Computed values

With PBE0-D3(BJ)/SMD//B3LYP-D4, we obtain for the aqueous-phase H<sub>2</sub>SO<sub>5</sub> oxidation of the Si(SiH<sub>3</sub>)F<sub>2</sub>-SiH<sub>3</sub> cluster model of Si at its Si-Si bond (3 extra waters included explicitly, relative to the preassociated etchant at 1 M, multistep oxidation path) (remark: this method missed its lab check) a relative Gibbs energy of the intermediate adduct (25 °C, separated reactants taken as zero) of 62.4 kJ mol⁻¹, a ΔG(TS2) vs. separated reactants (Si–O formation, Si–Si and O–O scission, H transfer, 25 °C) of 67.7 kJ mol⁻¹ and a ΔG<sub>PC</sub> relative to isolated reactants (T = 25 °C) of -501.7 kJ mol⁻¹.
Calculations on H<sub>3</sub>O⁺-promoted acid hydrolysis of the Si-Br bond of the halogen-etched Si model cluster Si(SiH<sub>3</sub>)<sub>3</sub>-Br in water (3 additional explicit H₂O, etchant at 1 mol L⁻¹, associative reaction path) with PBE0-D3(BJ)/SMD//B3LYP-D4 (remark: this method missed its lab check; probably too high, as the hydronium must stay beside the bond) yield a relative Gibbs energy of the intermediate adduct (25 °C, separated reactants taken as zero) of 62.8 kJ mol⁻¹ and a ΔG<sub>PC</sub> relative to isolated reactants (T = 25 °C) of 57.0 kJ mol⁻¹.